Computed values

DFT-HSE06 run on Pb2GeSiSe8 (space group C2/m) finished: density of states within about 0.4 eV of the Fermi level = 0.218 states/eV per atom
DFT-HSE06 run on zinc tantalum boride ZnTa3B8 (space group P6/mmm, No. 191) finished: density of states within about 0.4 eV of the Fermi level = 0.200 states/eV per atom